| formula | case | theory | remark | isotropic part of the ²⁹Si hyperfine tensor [MHz] | axial component b of the ²⁹Si hyperfine tensor (A∥ = a + 2b) [MHz] |
|---|---|---|---|---|---|
| elemental silicon-I | osmium interstitial (Os_i), charge -1, spin 1/2, about D2d symmetry, nucleus: Si with 4 Si at 2.35 to 2.36 Å, 5.95 Å from the atom with the most spin, mean of 8 alike | r2SCAN on HSE06 geometries | the isotropic part lacks core polarization | -8.02 | -0.73 |